Task: estimate the r²SCAN result for a Si dangling bond (backed by three N) near the interface of SiO2 on Si3N4 (distance from interface 1 into the amorphous Si₃N₄: 2.0 Å) (remark: one site in one model; shallow levels aren't counted).
Answer: stable charge with the Fermi level at the VBM of amorphous Si3N4 1 e and stable charge with the Fermi level at the CBM of amorphous Si3N4 -1 e